Calculated properties

Calculations on calcium niobium oxide (CaNbO₃) [Pnma, #62] with r2SCAN yield a net magnetic moment of 0.00 μB per atom.